{"formula": "Hf₃Zr₃Fe₈In₂", "sg": "Cm", "xc": "r2SCAN+rVV10", "density of states within about 0.4 eV of the Fermi level [states/eV per atom]": 0.902}
{"formula": "VHfTaC₃", "sg": "P3m1", "case": "neutral Ta on the vanadium site (Ta_V), 24 atoms/cell", "xc": "MVS", "density of states within about 0.4 eV of the Fermi level [states/eV per atom]": 0.291}
{"formula": "Zr₂TiVC₄", "sg": "R3m", "xc": "r2SCAN", "density of states within about 0.4 eV of the Fermi level [states/eV per atom]": 0.269}
{"formula": "D022 VAl₃", "case": "substitutional Ag on the Al site (Ag_Al) (site 1 of 2), substituted fraction x = 1/27", "xc": "HISS", "density of states within about 0.4 eV of the Fermi level [states/eV per atom]": 0.307}
{"formula": "Mg₄Rh₂AuCu", "sg": "R3̄m", "case": "neutral Cu monovacancy (V_Cu), 32 atoms/cell", "xc": "r2SCAN+SOC", "density of states within about 0.4 eV of the Fermi level [states/eV per atom]": 0.353}
{"formula": "Au₅Ag₆Sn", "sg": "Immm", "case": "neutral Au monovacancy (V_Au) (site 2 of 3), 36 atoms/cell", "xc": "r2SCAN+SOC", "density of states within about 0.4 eV of the Fermi level [states/eV per atom]": 0.281}
{"formula": "2H-TaSe2", "sg": "P63/mmc", "xc": "r2SCAN+D3(BJ)", "density of states within about 0.4 eV of the Fermi level [states/eV per atom]": 0.630}
{"formula": "FeNi3P2", "sg": "C2/c", "xc": "PBEsol", "remark": "doubtful: it relaxed to a cell whose proportions differ from the given one's by over 8%", "density of states within about 0.4 eV of the Fermi level [states/eV per atom]": 0.480, "shear modulus (Hill average) [GPa]": 60.76, "Young's modulus (Hill average) [GPa]": 166.6, "Poisson's ratio (Hill average)": 0.371, "longitudinal speed of sound in a polycrystal [km/s]": 6.324, "transverse speed of sound in a polycrystal [km/s]": 2.864}
{"formula": "Cu₂GeSeTe₂", "sg": "Cm", "xc": "vdW-DF-cx", "density of states within about 0.4 eV of the Fermi level [states/eV per atom]": 0.289}
{"formula": "Ga6N3P2As", "sg": "Pm", "case": "Zn substituting for Ga (site 4 of 6), 1 in 12", "xc": "HSE06", "density of states within about 0.4 eV of the Fermi level [states/eV per atom]": 0.059}
{"formula": "Sc₄BiAsSe₂", "sg": "P2/m", "case": "substitutional P on the Se site (P_Se) (site 2 of 2), substituted fraction x = 1/8", "xc": "HSE06", "density of states within about 0.4 eV of the Fermi level [states/eV per atom]": 0.326}
{"formula": "YSc2Hf3N6", "sg": "C2/m", "case": "neutral Sc vacancy, 36-atom cell", "xc": "r2SCAN", "density of states within about 0.4 eV of the Fermi level [states/eV per atom]": 0.200}
{"formula": "Y8Si5As", "sg": "I-4", "case": "neutral Y vacancy (site 2 of 2), 28-atom cell", "xc": "GAM", "density of states within about 0.4 eV of the Fermi level [states/eV per atom]": 0.499}
{"formula": "MgAu6", "sg": "P4/mmm", "case": "neutral Au vacancy (8-fold site), 28-atom cell", "xc": "r2SCAN+SOC", "density of states within about 0.4 eV of the Fermi level [states/eV per atom]": 0.269}
{"formula": "Ta₂AlC MAX phase", "sg": "P6₃/mmc", "case": "substitutional Zr on the Ta site (Zr_Ta), 6.25% Zr substitution", "xc": "HSE06", "density of states within about 0.4 eV of the Fermi level [states/eV per atom]": 0.247}
{"formula": "4H-Ag", "sg": "P6₃/mmc", "case": "substitutional Mo (Mo_Ag) (site 1 of 2), substituted fraction x = 1/36", "xc": "r2SCAN", "density of states within about 0.4 eV of the Fermi level [states/eV per atom]": 0.287, "spin polarisation near the Fermi level [%]": -5.72}
{"formula": "TiPt₅P", "sg": "P4/mmm", "case": "substitutional Te on the P site (Te_P), substituted fraction x = 1/4", "xc": "LDA", "density of states within about 0.4 eV of the Fermi level [states/eV per atom]": 0.697}
{"formula": "Cr7Se8", "sg": "C2/m", "case": "neutral Se vacancy (site 2 of 3), 30-atom cell", "xc": "PBEsol", "density of states within about 0.4 eV of the Fermi level [states/eV per atom]": 0.577, "spin polarisation near the Fermi level [%]": 5.65, "net spin moment of the cell [μB]": 8.159, "largest spin moment on one atom [μB]": 3.508}
{"formula": "Ag₈As", "sg": "I4/mmm", "case": "substitutional Pd on the Ag site (Pd_Ag) (next to 10 Ag and 2 As), substituted fraction x = 1/24", "xc": "HSE06", "density of states within about 0.4 eV of the Fermi level [states/eV per atom]": 0.260}
{"formula": "beta-MoB2", "sg": "R-3m", "case": "Sc substituting for Mo, 1 in 8", "xc": "BEEF-vdW", "density of states within about 0.4 eV of the Fermi level [states/eV per atom]": 0.263}
{"formula": "Ti₄P₅", "sg": "I4/m", "xc": "TPSS", "density of states within about 0.4 eV of the Fermi level [states/eV per atom]": 0.438}
{"formula": "Zr₅Sn₃C", "sg": "P6₃/mcm", "case": "substitutional Sb on the Sn site (Sb_Sn), substituted fraction x = 1/12", "xc": "HSE06", "density of states within about 0.4 eV of the Fermi level [states/eV per atom]": 0.431}
{"formula": "MnRuCoSi", "sg": "F4̄3m", "xc": "mBEEF", "density of states within about 0.4 eV of the Fermi level [states/eV per atom]": 0.538, "spin polarisation near the Fermi level [%]": 82.74, "largest spin moment on one atom [μB]": 3.157}
{"formula": "Mn₃In₂Al", "sg": "P2/m", "xc": "BEEF-vdW", "density of states within about 0.4 eV of the Fermi level [states/eV per atom]": 0.743, "spin polarisation near the Fermi level [%]": -33.26, "largest spin moment on one atom [μB]": 3.210}
{"formula": "body-centered cubic Ta", "xc": "HSE06", "density of states within about 0.4 eV of the Fermi level [states/eV per atom]": 1.095}
{"formula": "A15 Mo3Sn", "sg": "Pm-3n", "case": "Bi substituting for Sn, 1 in 8", "xc": "HISS", "density of states within about 0.4 eV of the Fermi level [states/eV per atom]": 0.435}
{"formula": "Zr₄Ir₄SiGe₃", "sg": "Pm", "xc": "r2SCAN", "density of states within about 0.4 eV of the Fermi level [states/eV per atom]": 0.515, "shear modulus (Hill average) [GPa]": 102.2, "Young's modulus (Hill average) [GPa]": 262.0, "energy of mixing from ZrIrGe and ZrIrSi in the Pnma structure [meV/atom]": -2.932, "Poisson's ratio (Hill average)": 0.282, "longitudinal speed of sound in a polycrystal [km/s]": 5.409}
{"formula": "Cu₃Sn", "sg": "P6₃/mmc", "case": "substitutional Ta on the Cu site (Ta_Cu), substituted fraction x = 1/18", "xc": "WC", "density of states within about 0.4 eV of the Fermi level [states/eV per atom]": 0.339}
{"formula": "HfTi₂C", "sg": "Cmmm", "xc": "SG4", "density of states within about 0.4 eV of the Fermi level [states/eV per atom]": 0.861}
{"formula": "Au₂ZnGa₂", "sg": "P6₃/mmc", "xc": "HISS", "density of states within about 0.4 eV of the Fermi level [states/eV per atom]": 0.298}
{"formula": "Pt₅PdTe₁₂", "sg": "C2/m", "xc": "HSE06+D3(BJ)", "density of states within about 0.4 eV of the Fermi level [states/eV per atom]": 0.284}
{"formula": "MgFe₂", "sg": "P6₃/mmc", "xc": "PBEsol", "density of states within about 0.4 eV of the Fermi level [states/eV per atom]": 1.002, "spin polarisation near the Fermi level [%]": -8.98, "largest spin moment on one atom [μB]": 1.720}